Mg4IrPt3 [P4/mmm, tetragonal] / r2SCAN / abs. cross section per particle volume (small sphere in water, 400–700 nm): 19 μm²/μm³ / abs. cross section per particle volume (small sphere in water, 700–1350 nm): 3.7 μm²/μm³